crystal  method  electrons per atom (filled shells, O 2p)  band centre from the Fermi level (filled shells, O 2p) [eV]
purple bronze TlMo6O17  r²SCAN+U  4.7  -4.74